Computed values

According to rMS-RPBEl, v_P (q = 0) (site 3 of 5) in In₃Al₃P₅As in Pmm2 (24-atom host supercell, chemical potentials taken from the elemental phases) has a defect formation energy of 4.17 eV.

At the vdW-DF3-opt2 level, Zr_Ca in ordered Ba₀.₅Sr₀.₂₅Ca₀.₂₅ in F4̄3m (1 in every 8 substituted) shows a D(E) averaged from about 0.4 eV below to about 0.4 eV above EF of 1.544 states/eV per atom.

According to DFT-PBEsol, Rb2NaCuF6 in Fm-3m has a maximum local spin moment of 1.091 μ_B.

According to DFT-HSE06, a (001) slab of tantalum antimonide (Ta₅Sb₄) in I4/m (d_slab = 3.5 Å) has a calculated E_gap of 0.00 eV.

At the DFT-HSE06 level, niobium molybdenum nitride (Nb₅MoN₆) in P3̄1m shows a D(E) averaged from about 0.4 eV below to about 0.4 eV above EF of 0.279 states/eV per atom and an energy of mixing ΔE_mix (reference states: MoN and NbN, both in space group P63/mmc) of -11.90 meV/atom.

At the SOGGA11-X level, Ga_In (q = 0) (site 1 of 2) in indium gallium aluminum nitride (In₂Ga₃AlN₆) in R3 (24-atom simulation cell) shows a calculated largest spacing between adjacent energy levels near the Fermi level of 4.402 eV and a calculated energy separation between the highest filled and lowest empty states of 4.402 eV.

According to MACE-MPA-0 (machine-learned potential), Co_Ru (q = 0) (next to 6 Co, 2 Ru, 2 Ti and 2 W) in intermetallic TiWRu₃Co₃ in P4̄m2 (32-atom host supercell, chemical potentials taken from the elemental phases) has a defect formation energy of 0.04 eV.

According to DFT-HSE06, intermetallic Zr₅FePt₂ in Pbam (remark: doubtful: it includes the strain energy of another functional's geometry) has a formation enthalpy of -0.53 eV/atom.

At the sX-LDA level, CaF2 in Fm-3m shows a calculated largest spacing between adjacent energy levels near the Fermi level of 9.382 eV and a calculated energy separation between the highest filled and lowest empty states of 9.382 eV. Experiment gives it a band gap of 12.5 eV.

At the DFT-r2SCAN level, a (100) slab of intermetallic TiTa in Cmmm (d_slab = 4.6 Å) shows a surface energy per unit area of 2.21 J/m^2.

At the N12 level, ordered PtIn₀.₅Ga₁.₅ in Pn3̄m shows a V/N of 18.5 Å³ per atom.

At the DFT-r2SCAN level, P_C (4-fold site) in Al₆C₃N₂ in R3̄m (1 in every 12 substituted) shows a substitutional energy of 1.59 eV.

At the OFR2 level, intermetallic MgY₂ in P4/mmm shows a D(E) averaged from about 0.2 eV below to about 0.2 eV above EF of 1.377 states/eV per atom.

At the DFT-r2SCAN level, a (112̄0) slab of ordered SrMg₀.₅Zn₀.₅ in R3m (d_slab = 7.1 Å) shows an E_vac − EF of 2.91 eV.

According to DFT-HSE06, Zr_Ti (next to 8 Ti, 2 W and 4 Zn) in intermetallic Ti₅WZn₂ in I4/mmm (1 in every 20 substituted) has a D(E) averaged from about 0.4 eV below to about 0.4 eV above EF of 0.826 states/eV per atom.

At the HSE06+D3 level, an ultrathin sheet of AuHS in Aem2 (N = 2 layers) shows a VBM depth below vacuum of 5.38 eV.